compound	space group	method	magnetic moment per atom [μB/atom]
Sr2CuTaO6	No. 12	HSE06 hybrid DFT	0.00
LaRhGe2	No. 63	r2SCAN meta-GGA	0.00
MgS2O7	P21	DFT (PBE)	0.00
SbSeBr	Pnma	HSE06+D3	0.00
TlCuS	No. 129	r²SCAN+rVV10	0.00
YSeF	No. 63	r²SCANh	0.00
LiBe2H5	No. 4	DFT (PBE)	0.00
CaBeSiO4	No. 173	r2SCAN meta-GGA	0.00
GdRu3Si2	No. 191	DFT (PBE)	1.07
Li12Ba4La	No. 25	r2SCAN meta-GGA	0.00
Y6NiAl2	No. 71	DFT (PBE)	0.00
Co4F11	No. 1	r2SCAN meta-GGA	0.06